DFT results

With r²SCAN+rVV10, we obtain for Fm-3m Al(111) on I4/mmm WSi2(101), fit 3 a work of separation of 2.25 J/m2, a d_min (film–substrate) of 2.43 Å and a work function difference (Al minus WSi2) of -1.13 eV.